low-density a-InGaZnO4 model with ρ = 5.53 g·cm⁻³, O atom (bonded to 1 In, 1 Ga and 2 Zn; 2.47 Å from the defect) at an O vacancy with one H 2.2 Å away (charge -1; as H on metal; the missing O was bonded to 2 In and 1 Ga; the metals nearest to the vacant site are In at 1.4 Å, In at 1.9 Å, Ga at 2.9 Å, Zn at 3.0 Å and Ga at 3.1 Å) by LAK on r2SCAN geometries (remark: such values missed their lab check; a learned potential made the glass; it may ionize in a larger cell; metals trap two of the electrons, and in HSE06 such forms are almost never as stable as charge +1; the sign means little, as η is near 1) -> ¹⁷O C_Q 4.21 MHz
amorphous In-Zn oxide (In:Zn = 1:3), O atom (bonded to 3 In and 2 Zn; 3.21 Å from the defect) at an O vacancy holding one H (charge +1; as H on metal; the missing O was bonded to 1 In and 3 Zn; nearest metals Zn at 1.7 Å, Zn at 2.2 Å, In at 2.2 Å, Zn at 2.5 Å and Zn at 3.2 Å) by LAK on r2SCAN geometries (remark: such values missed their lab check; a learned potential made the glass) -> ¹⁷O C_Q -2.28 MHz
amorphous indium-gallium oxide (1:1 In:Ga), O atom (bonded to 1 In and 2 Ga; to 1 In and 3 Ga without the defect; 2.60 Å from the defect) at an O vacancy (charge +2; the missing O was bonded to 2 In and 2 Ga; nearest metals Ga at 2.0 Å, Ga at 2.1 Å, In at 2.4 Å, In at 2.5 Å and Ga at 3.2 Å) by LAK on r2SCAN geometries (remark: such values missed their lab check; a learned potential made the glass) -> ¹⁷O C_Q 4.64 MHz
amorphous Ga-Zn oxide (Ga:Zn = 1:2), O atom (bonded to 1 Ga and 3 Zn at 1.88 to 2.15 Å) (the lower in coupling of 2 such), defect-free, quenched sample 3 by LAK on r2SCAN geometries (remark: such values missed their lab check; a learned potential made the glass) -> ¹⁷O C_Q -2.56 MHz
amorphous In-Zn oxide (In:Zn = 5:1), O atom (bonded to 4 In at 2.10 to 2.24 Å), defect-free, quenched sample 7 by r2SCAN with semicore states (remark: such values missed their lab check; a learned potential made the glass) -> ¹⁷O C_Q -2.03 MHz
amorphous indium-zinc oxide (2:1 In:Zn), O atom (bonded to 2 In and 1 Zn; 3.10 Å from the defect) at interstitial H (charge -1; as a hydroxyl; nearest metals Zn at 2.4 Å, In at 2.8 Å, In at 2.9 Å, In at 3.0 Å and In at 3.1 Å) by HSE06 on r2SCAN geometries (remark: such values missed their lab check; a learned potential made the glass; metals trap two of the electrons, and in HSE06 such forms are almost never as stable as charge +1) -> ¹⁷O C_Q 3.45 MHz
a-In–Ga–Zn–O with cation ratio In:Ga:Zn = 2:1:3, O atom (bonded to 1 In, 1 Ga and 2 Zn; 3.95 Å from the defect) at an O vacancy (charge +2; the missing O was bonded to 3 In and 1 Zn; nearest metals In at 2.1 Å, In at 2.4 Å, In at 2.7 Å, Zn at 2.8 Å and Zn at 3.4 Å) by r²SCAN (remark: such values missed their lab check; a learned potential made the glass; includes a lasting rearrangement of the glass) -> ¹⁷O C_Q 1.77 MHz, quadrupole asymmetry parameter η 0.70
a-In–Ga–Zn–O with cation ratio In:Ga:Zn = 1:4:1, O atom (bonded to 3 Ga; 3.75 Å from the defect) at interstitial H (charge -1; as H on metal; nearest metals Ga at 1.7 Å, Zn at 1.8 Å, Ga at 2.8 Å, Ga at 3.0 Å and Ga at 3.1 Å) by HSE06 on r2SCAN geometries (remark: such values missed their lab check; a learned potential made the glass; usually not the lowest form at this charge) -> ¹⁷O C_Q 6.15 MHz
amorphous indium-zinc oxide (1:5 In:Zn), O atom (of a hydroxyl; neighbours Zn at 1.94 Å (which has 4 O), Zn at 1.97 Å (4 O), Zn at 2.40 Å (4 O); H at 1.014 Å; 1.01 Å from the defect) at interstitial H (charge +1; as a hydroxyl; nearest metals Zn at 2.3 Å, Zn at 2.4 Å, Zn at 2.5 Å, Zn at 2.6 Å and Zn at 3.1 Å) by r²SCAN (remark: such values missed their lab check; a learned potential made the glass; the sign means little, as η is near 1) -> ¹⁷O C_Q 3.65 MHz, quadrupole asymmetry parameter η 0.85
a-In–Ga–Zn–O with cation ratio In:Ga:Zn = 1:3:6, O atom (bonded to 2 In and 2 Zn at 2.03 to 2.20 Å), quenched structure 5, no defects by r2SCAN with semicore states (remark: such values missed their lab check; a learned potential made the glass) -> ¹⁷O C_Q -3.11 MHz
amorphous In-Ga oxide (In:Ga = 1:5), O atom (neighbours Ga at 1.85 Å (which has 4 O), Ga at 1.85 Å (4 O), Ga at 1.97 Å (5 O); 2.5 Å from the defect) at an O vacancy (charge 0; the missing O was bonded to 3 Ga; nearest metals Ga at 1.5 Å, Ga at 2.0 Å, Ga at 2.1 Å, In at 3.5 Å and Ga at 3.7 Å) by r²SCAN (remark: such values missed their lab check; a learned potential made the glass; the sign means little, as η is near 1) -> ¹⁷O C_Q 5.82 MHz, quadrupole asymmetry parameter η 0.92
amorphous gallium-zinc oxide (2:1 Ga:Zn), O atom (bonded to 2 Ga and 1 Zn; 2.76 Å from the defect) at an O vacancy with one H 2.2 Å away (charge -1; as H on metal; the missing O was bonded to 2 Ga and 1 Zn; the metals nearest to the vacant site are Ga at 1.2 Å, Zn at 1.9 Å, Ga at 2.4 Å, Ga at 2.7 Å and Zn at 3.1 Å) by HSE06 on r2SCAN geometries (remark: such values missed their lab check; a learned potential made the glass; metals trap two of the electrons) -> ¹⁷O C_Q 5.81 MHz